Task: estimate the PBEsol on HSE06 geometries result for vanadium (V, which isn't a vacancy) on Ge's site in rutile GeO2 [P42/mnm] (charge -1, spin 1, about D2h symmetry, nucleus: Ge with 6 O at 1.84 to 1.92 Å, 3.44 Å from the atom with the most spin, mean of 4 alike).
Answer: quadrupole coupling eQVzz/h of ⁷³Ge 22.1 MHz and net spin on the atom (in its Voronoi cell) 0.005 electrons

Task: estimate the PBEsol on HSE06 geometries result for hafnium incorporated on the aluminum sublattice neighboring germanium incorporated on the aluminum sublattice in AlN (charge +1, spin 1/2, about C1 symmetry, nucleus: Ge with 4 N at 1.91 to 1.94 Å, part of the defect and with the most spin) (remark: this charge is never the stable one).
Answer: quadrupole coupling eQVzz/h of ⁷³Ge 16.0 MHz and net spin on the atom (in its Voronoi cell) 0.213 electrons